Q: What does HSE06 hybrid DFT give for Nb3Ru (space group Pm-3n) (-1% uniaxial strain along [111])?
A: The cell volume per atom is 17 Å3/atom.

Task: estimate the PBEsol+D3 result for SrAsH (space group R3m, rhombohedral).
Answer: cell volume per atom 21 Å3/atom

Q: What does r2SCAN meta-GGA give for Ni5In3 (space group Cmmm, orthorhombic) (+1.6% (010) biaxial strain)?
A: The cell volume per atom is 14 Å3/atom.

Task: estimate the MACE-MPA-0+D3(BJ) (machine-learned potential) result for Y2TaNbO8 (space group P2).
Answer: cell volume per atom 12 Å3/atom